Computed values

compound  symmetry  system  theory  remark  result
Na2MnP2O7  #2  Cd substitutional on Na (Cd(Na)) (5-fold site), 1 in 8  DFT (LDA)  doubtful: it includes the strain energy of another functional's geometry  ΔE_sub 3.89 eV
NbPd6Cu intermetallic  #123  neutral Cu-on-Pd antisite defect (Cu(Pd)) (next to 4 Cu and 8 Pd), 32-atom cell, from the pure elements  r²SCAN+rVV10  -  formation energy 0.05 eV